First-principles data

| formula | space group | theory | result |
|---|---|---|---|
| Tl3Y2SbSe6 | C2/m | r²SCAN+rVV10 | per-atom electron population of the occupied Tl(6s) states 1.9; occupied Tl 6s band centre relative to the VBM -4.91 eV; per-atom electron population of the occupied Tl(6p) states 1.0; per-atom electron population of the occupied Y(4d) states 1.8; per-atom electron population of the occupied Sb(5s) states 1.9; occupied Sb 5s band centre relative to the VBM -8.42 eV |
| NbPt8Al2 | C2/m | r²SCAN | unscreened Drude plasma frequency ħω_p 2.99 eV; minimum unscreened plasma energy over polarizations 2.46 eV; solar absorptance αs (opaque) 40 %; T_lum (film thickness 10 nm) 13 %; energy width ΔE of the hyperbolic window 0.00 eV; mean imaginary part of the interband dielectric function from 800 to 2500 nm 42 |